DFT results

Calculations on marcasite lithium superoxide with r2SCAN yield a Debye mean of the sound speeds of 4.31 km/s, a highest sound speed in any direction of 8.02 km/s, a lowest sound speed in any direction of 2.99 km/s, an acoustic impedance of a polycrystal of 15.9 MRayl and a least lattice thermal conductivity at 300 K by Cahill's model of 1.48 W/(m K).

With r²SCAN+rVV10, we obtain for Cd2In6Sn2AsP9 (P2) a Debye mean of the sound speeds of 2.84 km/s, a highest sound speed in any direction of 5.09 km/s, a lowest sound speed in any direction of 2.04 km/s, an acoustic impedance of a polycrystal of 23.3 MRayl and a least lattice thermal conductivity at 300 K by Cahill's model of 0.59 W/(m K).

With r2SCAN, we obtain for K6NaGeVO8 (P2_1) a Debye mean of the sound speeds of 2.49 km/s, a highest sound speed in any direction of 4.79 km/s, a lowest sound speed in any direction of 1.86 km/s, an acoustic impedance of a polycrystal of 11.2 MRayl and a least lattice thermal conductivity at 300 K by Cahill's model of 0.65 W/(m K).

With r2SCAN, we obtain for ZrW2N4 (Cc) a Debye mean of the sound speeds of 3.86 km/s, a highest sound speed in any direction of 7.23 km/s, a lowest sound speed in any direction of 2.28 km/s, an acoustic impedance of a polycrystal of 69.4 MRayl and a least lattice thermal conductivity at 300 K by Cahill's model of 1.22 W/(m K).

Calculations on RbNbO3 (rubidium niobate) (P4mm) with r2SCAN yield a Debye mean of the sound speeds of 2.76 km/s, a highest sound speed in any direction of 6.79 km/s, a lowest sound speed in any direction of 1.65 km/s, an acoustic impedance of a polycrystal of 22.1 MRayl and a least lattice thermal conductivity at 300 K by Cahill's model of 0.80 W/(m K).

Calculations on BaCu2O4 (Fmmm) with r²SCAN+U yield a Debye mean of the sound speeds of 2.25 km/s, a highest sound speed in any direction of 7.25 km/s, a lowest sound speed in any direction of 1.21 km/s, an acoustic impedance of a polycrystal of 21.9 MRayl and a least lattice thermal conductivity at 300 K by Cahill's model of 0.73 W/(m K).

Calculations on Li3GeSb3Te7 (R3) with r2SCAN yield a Debye mean of the sound speeds of 1.94 km/s, a highest sound speed in any direction of 3.20 km/s, a lowest sound speed in any direction of 1.59 km/s, an acoustic impedance of a polycrystal of 16.3 MRayl and a least lattice thermal conductivity at 300 K by Cahill's model of 0.37 W/(m K).

Calculations on InGa3N4 (P-43m) with r2SCAN yield a Debye mean of the sound speeds of 4.17 km/s, a highest sound speed in any direction of 7.42 km/s, a lowest sound speed in any direction of 2.93 km/s, an acoustic impedance of a polycrystal of 43.7 MRayl and a least lattice thermal conductivity at 300 K by Cahill's model of 1.22 W/(m K).

With r2SCAN, we obtain for KNaCaSiS4 (P2_1) a Debye mean of the sound speeds of 2.80 km/s, a highest sound speed in any direction of 5.95 km/s, a lowest sound speed in any direction of 1.66 km/s, an acoustic impedance of a polycrystal of 10.6 MRayl and a least lattice thermal conductivity at 300 K by Cahill's model of 0.62 W/(m K).

With r2SCAN, we obtain for BeH2 (beryllium hydride) (I-42d) a Debye mean of the sound speeds of 6.16 km/s, a highest sound speed in any direction of 9.05 km/s, a lowest sound speed in any direction of 5.22 km/s, an acoustic impedance of a polycrystal of 6.4 MRayl and a least lattice thermal conductivity at 300 K by Cahill's model of 1.80 W/(m K).

Calculations on K2CuVSe2S2 (Fdd2) with r2SCAN yield a Debye mean of the sound speeds of 1.99 km/s, a highest sound speed in any direction of 4.88 km/s, a lowest sound speed in any direction of 1.41 km/s, an acoustic impedance of a polycrystal of 11.0 MRayl and a least lattice thermal conductivity at 300 K by Cahill's model of 0.43 W/(m K).

With r2SCAN, we obtain for Ag4CdP12 (P21/c) a Debye mean of the sound speeds of 2.77 km/s, a highest sound speed in any direction of 5.52 km/s, a lowest sound speed in any direction of 1.79 km/s, an acoustic impedance of a polycrystal of 22.3 MRayl and a least lattice thermal conductivity at 300 K by Cahill's model of 0.70 W/(m K).